| compound | space group | functional | remark | highest optical phonon frequency at Γ [1/cm] |
|---|---|---|---|---|
| HgZnTe2 | R3m | PET-OMat-S (machine-learned potential) | without LO-TO splitting | 161 |